Calculated properties

r2SCAN meta-GGA gives H_i in the interface region of HfO₂ on Ga-terminated GaAs(001) (0.1 Å into the GaAs from interface 2, the lower cation-terminated (001) face of GaAs against HfO2, bonded to 1 O at charge +1, bonded to 1 Ga + 1 Hf at charge -1) (remark: one site in one model; a metastable level in HSE06; the H stays a proton, with its electrons on the stack's own atoms; the same calculation in HSE06 missed its lab check) a thermodynamic charge-state transition energy (0/-1) from the valence band top of GaAs of 0.57 eV.
r2SCAN meta-GGA predicts that V_O near the Al₂O₃/GaAs(001) interface (As-terminated GaAs) (5.9 Å into the amorphous Al2O3 from interface 1, the upper As-terminated (001) face of GaAs against Al2O3, at a site bonded to 3 Al) (remark: one site in one model; one charge is only metastable; includes a wider rearrangement of the stack; not converged with the cell's size; a lower structure may be missing; the same calculation in HSE06 missed its lab check) has a thermodynamic charge-state transition energy (+2/0) from the valence band top of GaAs of -0.83 eV.